## Laves phase CsBi₂ [#227]
PET-OMat-S (machine-learned potential) results
shear modulus (Hill average): 13.58 GPa
Young's modulus (Hill average): 35.46 GPa
elastic constant C11: 50.79 GPa
elastic constant C12: 20.10 GPa
elastic constant C44: 12.52 GPa
Poisson's ratio (Hill average): 0.305

## AlBNP [#187], -1% axial strain in the [112̄0] direction
PBE+D3(BJ) results
lattice constant c: 6.501 Å
density: 2.466 g/cm³
mean distance to the nearest neighbour: 1.815 Å
shortest distance from N to its first shell of neighbours: 1.816 Å
longest distance from N to its first shell of neighbours: 1.819 Å
mean transverse strain: 0.169 %